Computed values

Compound & Space group & System & Functional & Remark & Result \\
\hline
hcp Mg & P63/mmc & Si substituting for Mg, 2.78% Si & DFT-LDA & - & density of states within about 0.4 eV of the Fermi level 0.338 states/eV per atom \\
PtPdTe2S2 & Pm & Br substituting for Te (3-fold site), 1 in 8 & PBE+D3(BJ) & - & density of states within about 0.4 eV of the Fermi level 0.336 states/eV per atom \\
AlB2-type TiB2 & P6/mmm & Mo substituting for Ti, 1 in 8 & DFT (PBEsol) & - & density of states within about 0.4 eV of the Fermi level 0.209 states/eV per atom \\
PdCo3Si4 & R3, rhombohedral & - & r2SCAN meta-GGA & doubtful & density of states within about 0.4 eV of the Fermi level 0.342 states/eV per atom \\
MoReS2Te2 & Imm2 & - & DFT-LDA & - & density of states within about 0.4 eV of the Fermi level 0.399 states/eV per atom \\
TaMoS3Se & P3m1 & - & r2SCAN+D3(BJ) & doubtful & density of states within about 0.4 eV of the Fermi level 0.332 states/eV per atom \\
ordered TiGe0.25Si1.75 & C2, monoclinic & Al dopant on a Si site (site 4 of 5), 14.3% Al & DFT (PBE) & - & density of states within about 0.4 eV of the Fermi level 0.455 states/eV per atom \\
Zr2TiSe6 & C2/m & - & r2SCAN+D3(BJ) & - & density of states within about 0.4 eV of the Fermi level 0.134 states/eV per atom \\
VHfO4 & Cmmm, orthorhombic & neutral antisite Hf on the vanadium sublattice, 24-atom cell & DFT (PBEsol) & - & density of states within about 0.4 eV of the Fermi level 0.355 states/eV per atom; spin polarisation near the Fermi level 98.19 %; net spin moment of the cell 3 μB; largest spin moment on one atom 1.243 μB \\
Al2Ti & I4_1/amd, tetragonal & - & DFT (PBE) & - & density of states within about 0.4 eV of the Fermi level 0.464 states/eV per atom \\
Ga3PAsSb & P3m1 & - & r2SCAN meta-GGA & - & density of states within about 0.4 eV of the Fermi level 0.028 states/eV per atom \\
SnGe3 & Fmm2 & Ga substituting for Sn, 1 in 8 & AM05 & - & density of states within about 0.4 eV of the Fermi level 0.119 states/eV per atom \\
Ga4Mo3Ti3 & Amm2, orthorhombic & Si dopant on a Ga site (site 3 of 3), 12.5% Si & DFT-LDA & - & density of states within about 0.4 eV of the Fermi level 0.477 states/eV per atom \\
CdAg & Pm-3m, cubic & - & r2SCAN+D3(BJ) & - & density of states within about 0.4 eV of the Fermi level 0.271 states/eV per atom \\
NiCoO2 & R-3m, rhombohedral & Sb dopant on a Ni site, 1 in 7 & DFT (PBEsol) & - & density of states within about 0.4 eV of the Fermi level 0.706 states/eV per atom; spin polarisation near the Fermi level -56.25 %; net spin moment of the cell 8.153 μB; largest spin moment on one atom 2.278 μB \\
SnGaCa2 & Amm2, orthorhombic & - & DFT (PBE) & - & density of states within about 0.4 eV of the Fermi level 0.388 states/eV per atom \\
SnHgNa2 & F-43m, cubic & neutral Hg vacancy, 32-atom cell & DFT (PBEsol) & - & density of states within about 0.4 eV of the Fermi level 0.229 states/eV per atom \\
Al3Th & P6_3/mmc, hexagonal & - & DFT (PBEsol) & - & density of states within about 0.4 eV of the Fermi level 0.514 states/eV per atom \\
ordered W0.5Mo0.5N & P3m1, trigonal & C dopant on a N site (site 4 of 4), 1 in 16 & r2SCAN+rVV10 & - & density of states within about 0.4 eV of the Fermi level 0.329 states/eV per atom \\
MoTiS4 & P-6m2, hexagonal & neutral antisite Mo on the Ti sublattice, 24-atom cell & revPBE & - & density of states within about 0.4 eV of the Fermi level 0.335 states/eV per atom \\
ordered HfTa1.5Nb0.5C3 & Pm, monoclinic & neutral antisite Hf on the Ta sublattice (site 3 of 3), 24-atom cell & r2SCAN+SOC & - & density of states within about 0.4 eV of the Fermi level 0.254 states/eV per atom \\
ordered TiW0.5Mo0.5Si2 & Pmm2, orthorhombic & Sb dopant on a Si site (next to 2 Mo, 6 Si, 3 Ti and 1 W), 6.25% Sb & LAK & - & density of states within about 0.4 eV of the Fermi level 0.433 states/eV per atom \\
VHfS4 & P-3m1, trigonal & Ta dopant on a Hf site, 1 in 4 & PBE+D3(BJ) & - & density of states within about 0.4 eV of the Fermi level 0.448 states/eV per atom; spin polarisation near the Fermi level 54.84 %; net spin moment of the cell 4.179 μB; largest spin moment on one atom 1.068 μB \\
YPt5 & P6/mmm & - & vdW-DF-cx & - & density of states within about 0.4 eV of the Fermi level 0.668 states/eV per atom \\
Ga2PtLi & Fm-3m, cubic & Sn dopant on a Ga site, 1 in 16 & DFT (PBEsol) & - & density of states within about 0.4 eV of the Fermi level 0.234 states/eV per atom \\
beta-chromium heminitride & - & O dopant on a N site (site 1 of 2), 1 in 9 & r2SCAN meta-GGA & - & density of states within about 0.4 eV of the Fermi level 1.045 states/eV per atom \\
orthorhombic nickel monosilicide & Pnma, orthorhombic & Sn dopant on a Si site, 1 in 16 & DFT (PBE) & - & density of states within about 0.4 eV of the Fermi level 0.298 states/eV per atom \\
copper aluminum telluride (CuAlTe2) & R3m, rhombohedral & neutral Li interstitial defect, 28-atom cell & DFT-LDA & - & density of states within about 0.4 eV of the Fermi level 0.155 states/eV per atom \\
Ti3NbAl2C2 & P3m1 & neutral Nb interstitial, 32-atom cell & DFT (PBE) & - & density of states within about 0.4 eV of the Fermi level 0.477 states/eV per atom \\
W3NbS8 & Pm, monoclinic & - & GFN1-xTB (tight binding) & doubtful: it relaxed to a cell whose proportions differ from the given one's by over 8% & density of states within about 0.4 eV of the Fermi level 0.510 states/eV per atom \\
HfZr2CN2 & P3m1 & neutral N vacancy (next to 3 Hf and 3 Zr), 24-atom cell & vdW-DF-C09 & - & density of states within about 0.4 eV of the Fermi level 0.299 states/eV per atom \\
PbAu2P2 & Cmcm, orthorhombic & - & SCAN & - & density of states within about 0.4 eV of the Fermi level 0.299 states/eV per atom \\